Computed values

SCAN gives the (001) surface plane of rocksalt magnesium sulphide (10.4 Å thick layer) a surface energy of 0.50 J/m2.
DFT (PBE) gives the (110) surface plane of quaternary Heusler CoFeSiV (6.0 Å thick layer) a work function of 4.60 eV.
PBE+D3(BJ) gives an O substitutional on As (O_As) (6-fold site) in arsenic tritelluride [C2/m] (8.33% O doping) a lattice constant a of 13.20 Å, a lattice constant b of 4.093 Å, a lattice constant c of 10.06 Å, a mean distance from the doped site to its 6 nearest neighbours of 2.881 Å and a change in volume per atom of -2.163 %.
WC predicts that a sheet of MoSTe [P63mc] (2 layers) has a calculated band gap of 0.00 eV.
DFT (PBE) predicts that the (111) surface of cubic BaF2 [Fm-3m] (3.6 Å film) has an electron affinity of 1.48 eV.
DFT (PBEsol) predicts that the (010) surface of Sn2STe [Cm] (4.3 Å film) has a calculated band gap of 1.12 eV.
DFT (PBE) gives the (11-20) surface plane of F6FeLiRb2 [P-3m1] (6.1 Å thick layer) a largest spin moment on one atom of 3.920 μB.
DFT (PBEsol) predicts that the (010) surface plane of C54-titanium disilicide (6.1 Å thick layer) has a work function of 4.74 eV. In the lab, TiSi2 (Fddd) shows a work function of 3.95 eV.
DFT (PBE) predicts that Pt [Fm-3m] has a bulk modulus of 250 GPa. Measurements on Pt (Fm-3m) find a bulk modulus of 280 GPa (polycrystal, annealed, commercial purity).
MACE-MPA-0 (machine-learned potential) predicts that a 2D sheet of Ge2S5SeSn (remark: doubtful: the cell and its end members may not have kept one structure) has an energy of mixing from Sn3S5Se and Ge3S5Se as such sheets of -0.252 meV/atom.
DFT (PBEsol) gives the (11-20) surface plane of MgO2Zn [P3m1] (6.5 Å thick layer) a surface energy of 1.23 J/m2.
rev-vdW-DF2 gives the (100) surface plane of strontium monosilicide [Cmcm] (4.7 Å thick layer) (remark: doubtful: it includes the strain energy of another functional's geometry) a surface energy of 0.97 J/m2.